Simulation summary

According to DFT-r2SCAN, La2Pt3Zn4Ga (P-4m2, no. 115) has a bulk modulus of 108 GPa. At the DFT-r2SCAN level, ordered Ba0.8Ca0.2ZrO3 (P4/mmm, no. 123) shows a bulk modulus of 164 GPa. At the r2SCAN+rVV10 level, BaCuCmTe3 (Cmcm, no. 63) shows a bulk modulus of 40 GPa. At the r2SCAN+rVV10 level, Ba2CaRh (Immm) shows a bulk modulus of 15 GPa. At the DFT-r2SCAN level, Ho3Pt4 (R-3, no. 148) shows a bulk modulus of 128 GPa. At the DFT-r2SCAN level, Zr3Cu4Al2 (C2/m, no. 12) shows a bulk modulus of 127 GPa. According to DFT-r2SCAN, tetragonal yttrium digermanate has a bulk modulus of 147 GPa. At the DFT-r2SCAN level, Cr4RuRh (F-43m, no. 216) shows a bulk modulus of 258 GPa. At the DFT-r2SCAN level, Sc3NiGa3Ge2 (P-62m) shows a bulk modulus of 101 GPa. According to DFT-r2SCAN, ZrOSe (P213, no. 198) has a bulk modulus of 133 GPa. At the r2SCAN+rVV10 level, Cs2Li2NpS4 (C2/m, no. 12) shows a bulk modulus of 37 GPa. At the DFT-r2SCAN level, MgTi2Ir3 (P4/mmm, no. 123) shows a bulk modulus of 185 GPa. At the r2SCAN+rVV10 level, C10H10ClNO4 (P21/m, no. 11) shows a bulk modulus of 16 GPa. At the DFT-r2SCAN level, SrAu8Bi3 (R3m) shows a bulk modulus of 94 GPa. At the DFT-r2SCAN level, ScRh3In2 (P-3m1, no. 164) shows a bulk modulus of 167 GPa. At the DFT-r2SCAN level, MgTaZn2 (P4/mmm, no. 123) shows a bulk modulus of 103 GPa.